Simulation summary

Task: estimate the PET-MAD-S 1.6+D3(BJ) (machine-learned potential) result for C$_6$Al$_2$Cl$_{10}$N$_2$Se$_4$ (P$\bar{1}$).
Answer: volume 23.3 Å³/atom

Task: estimate the MACE-MPA-0 (machine-learned potential) result for IrCo$_2$Ni$_2$Si$_{10}$ (R3m).
Answer: C$_{44}$ 53.00 GPa, ν (Hill average) 0.365, longitudinal sound velocity v$_l$ (polycrystalline) 6.602 km s⁻¹, isotropic aggregate V$_S$ 3.044 km s⁻¹ and elastic Debye temperature θ$_D$ 427.4 K